Calculated properties

Cadmium impurity atoms dissolved in MoP (No. 187) (chemical potentials bounded by the elemental phases or spontaneous vacancy formation, competing compounds not considered) was studied in optB86b-vdW on r2SCAN geometries (remark: the same calculation in r2SCAN missed its lab check; this route is in doubt), where its equilibrium activation energy of diffusion by Mo vacancies, from its most stable site (Mo-rich) equals 7.08 eV and its equilibrium activation energy of diffusion by Mo vacancies, from its most stable site (P-rich) equals 4.49 eV.